DFT results

Crystal	Symmetry	Case	Theory	Result	experiment
In	Fm-3m	(001) surface, 16.4 Å film	PET-MAD-S 1.6 (machine-learned potential)	E$_{surf}$ 0.38 J/m^2	In (I4/mmm): mean surface energy 0.63 J/m² (generally measured just below melting point)
Al$_{2}$GaN$_{3}$	No. 36	neutral Ga antisite on the N site (next to 1 Al and 3 Ga), supercell size: 24 atoms, reference: pure elements	PET-OMat-S (machine-learned potential)	formation enthalpy 7.96 eV	-
MnPdGe	P-62m	-	r2SCAN meta-GGA	N(E) within ~0.4 eV of E$_{F}$ 0.322 states/eV per atom; spin polarization near the Fermi level -16.60 %; largest on-site spin moment 3.738 μB	-
C16 Zr2Ni	I4/mcm	(101) surface, 6.1 Å film	r2SCAN meta-GGA	N(E) within ~0.2 eV of E$_{F}$ 1.109 states/eV per atom	-